Calculated properties

Calculations on a neutral Cd vacancy defect (site 6 of 6) in Cd$_6$HgTe$_7$ [No. 160] (42-atom supercell, referenced to the pure elements) with r2SCAN+D4 (remark: doubtful: it includes the strain energy of another functional's geometry) yield a ΔE$_f$ of 2.85 eV.
Calculations on Zn6S5Se [P31m] with HSE06 yield a calculated VBM–CBM gap of 3.14 eV.
Calculations on the (100) surface of ZrNbGa [I4/mmm] (9.6 Å film) with PBEsol yield an electronic density of states near the Fermi level (within about 0.2 eV) of 1.036 states/eV per atom.
Calculations on Cd$_2$Al$_7$GeAs$_8$S$_2$ [No. 160] (pair arrangement: intermediate) with TM (remark: doubtful: a label or description may not fit the structure that was computed) yield a calculated largest energy gap near the Fermi level of 0.835 eV.